{"compound": "Pt3Cu2", "space_group": "P-3m1, no. 164", "method": "r2SCAN+SOC", "remark": "doubtful: it includes the strain energy of another functional's geometry", "E_form [eV/atom]": -0.1}
{"compound": "LaCoIr", "space_group": "Imma, no. 74", "method": "LDA", "remark": "doubtful: it includes the strain energy of another functional's geometry", "E_form [eV/atom]": -0.4}
{"compound": "BaAgCuSe2", "space_group": "Cmme", "method": "HSE06", "E_form [eV/atom]": -1.0}
{"compound": "LiLaSn2", "space_group": "Cmcm, no. 63", "method": "r2SCAN+SOC", "remark": "doubtful: it includes the strain energy of another functional's geometry", "E_form [eV/atom]": -0.7}